HSE06 run on interstitial H in amorphous In-Ga-Zn oxide (In:Ga:Zn = 3:1:2), 168-atom sample no. 2 (remark: a learned potential made the glass; the activation energy is too high, to judge by measurements; the highest saddle's energy is only estimated) finished: minimax barrier for long-range diffusion starting at the lowest-energy site, charge state +1 = 1.51 eV
HSE06 (relaxed in HSE06) run on interstitial hydrogen in amorphous indium gallium zinc oxide (In:Ga:Zn = 1:3:6), 154-atom sample no. 1 (remark: a learned potential made the glass; the activation energy is too high, to judge by measurements) finished: minimax barrier for long-range diffusion starting at the lowest-energy site, charge state +1 = 1.34 eV
DD-PBE0 run on oxygen vacancy in 2:1:2 amorphous In-Ga-Zn oxide (In:Ga:Zn cation ratio), 161-atom sample no. 1 (remark: a learned potential made the glass; not checked against measurements; corrected for the glass's own relaxation) finished: minimax barrier for long-range diffusion starting at the lowest-energy site, charge state +2 = 1.32 eV
DD-PBE0 run on oxygen vacancy in 1:2:1 amorphous In-Ga-Zn oxide (In:Ga:Zn cation ratio), 171-atom sample no. 7 (remark: a learned potential made the glass; not checked against measurements) finished: minimax barrier for long-range diffusion starting at the lowest-energy site, charge state +2 = 1.92 eV